First-principles data

monoclinic Ag2In2STe3 in C2, no. 5, substitutional P on the S site, 1 in 4 | r2SCAN meta-GGA | ΔE_sub: 1.52 eV
cubic MgSc3S in Pm-3m, no. 221, substitutional Mn on the Mg site, 1 in 8 | SOGGA (remark: doubtful: it includes the strain energy of another functional's geometry) | ΔE_sub: 1.59 eV
triclinic RhSi3As2 in P1, no. 1, substitutional Fe on the Rh site (site 2 of 2), 1 in 6 | HSE06 hybrid DFT | ΔE_sub: 2.75 eV
trigonal Hf2Ta2SSe7 in P3m1, no. 156, substitutional Sc on the Ta site (next to 3 S and 3 Se), 1 in 6 | rev-vdW-DF2 (remark: doubtful: it includes the strain energy of another functional's geometry) | ΔE_sub: -2.44 eV
BaCaMg in C2/m, Zr substituting for Ca, 1 in 12 | GGA-PBEsol | ΔE_sub: 1.56 eV
cubic Cr23C6 in Fm-3m, no. 225, substitutional Fe on the Cr site (12-fold site), 1 in 23 | GGA-PBEsol | ΔE_sub: -0.65 eV
orthorhombic Ag2PO4 in Fddd, no. 70, substitutional As on the P site, 1 in 6 | r2SCAN meta-GGA (remark: doubtful: it includes the strain energy of another functional's geometry) | ΔE_sub: 3.97 eV
Cd3HgZn4S8 in Pm, Al substituting for Cd (site 3 of 3), 1 in 6 | r²SCAN+D3(BJ)+SOC | ΔE_sub: -0.28 eV
orthorhombic Mg3V2O8 in Cmce, no. 64, substitutional Na on the Mg site (site 2 of 2), 1 in 6 | DFT-LDA (remark: doubtful: it includes the strain energy of another functional's geometry) | ΔE_sub: 4.15 eV
monoclinic Sr2GeO4 in P21/c, no. 14, substitutional Pd on the Ge site, 1 in 4 | r2SCAN meta-GGA (remark: doubtful: this method may have relaxed the cell to another structure than the given one) | ΔE_sub: 6.69 eV
monoclinic Hf2InTe4 in P2/m, no. 10, substitutional Ti on the Hf site (site 1 of 2), 1 in 8 | r²SCAN+SOC (remark: doubtful: it includes the strain energy of another functional's geometry) | ΔE_sub: 0.34 eV
YRh3B2 in P6/mmm, Cl substituting for B, 1 in 12 | r²SCAN-L (remark: doubtful: it includes the strain energy of another functional's geometry) | ΔE_sub: 1.50 eV